DFT results

At the r²SCAN level, the (10-10) surface of Y3Sb2S [#164] (7.2 Å film) shows an E_vac − EF of 3.23 eV.

At the r²SCAN+rVV10 level, the (11-20) surface of Co2RhMo [#156] (8.0 Å film) shows an E_vac − EF of 4.36 eV.

At the PBEsol+D3 level, As substituting for Se (As_{Se}) in a sheet of Sn3S4Se2 (25% As) (remark: doubtful) shows an E_vac − EF of 6.14 eV.

At the GGA-PBEsol level, the (110) surface of AlRu2W [#225] (6.4 Å film) shows an E_vac − EF of 4.82 eV.

At the HSE12s+SOC level, the (001) surface of TaCuGe [Pnma] (11.1 Å film) shows an E_vac − EF of 4.31 eV.

At the GGA-PBEsol level, a (001) film of NiFe2Se4 (about 10 Å thick, with S for the outermost Se) shows an E_vac − EF of 5.15 eV.

According to HSE, the (101) surface of In2CuPd3 [#123] (9.2 Å film) has an E_vac − EF of 4.18 eV.

At the r²SCAN level, the (100) surface of RhLaGe [#109] (8.7 Å film) shows an E_vac − EF of 3.19 eV.